Calculated properties

Ba2MoO4 (space group I4/mmm) by r²SCAN → average 700–1350 nm optical absorption per particle volume for a small spherical nanoparticle in water 13.4 μm² per μm³, average 400–700 nm optical absorption per particle volume for a small spherical nanoparticle in water 8.2 μm² per μm³
Mg$_{3}$TiO$_{4}$ (space group Pm$\bar{3}$m, No. 221) by r²SCAN → average 700–1350 nm optical absorption per particle volume for a small spherical nanoparticle in water 17.8 μm² per μm³, average 400–700 nm optical absorption per particle volume for a small spherical nanoparticle in water 14.0 μm² per μm³
Mg4Ti7VO16 (space group R-3m), wavelength: 633, thickness: 10 by r²SCAN → average 700–1350 nm optical absorption per particle volume for a small spherical nanoparticle in water 12.5 μm² per μm³, imaginary part of the interband dielectric function averaged over 800–2500 nm 8.7